First-principles data

Within DFT-PBEsol, a monolayer of Ga$_2$S$_2$Se adopting the α-In$_2$Se$_3$ structure, layer sequence Se–Ga–S–Ga–S from top to bottom (uniform polarization switching, lattice not relaxed along the path, polar form with fourfold metal below) (remark: not checked against measurements) is found to have a polarization reversal barrier out of the polar state of 120.54 meV per 5-atom cell and a barrier for switching back from the reversed form of 90.29 meV per 5-atom cell.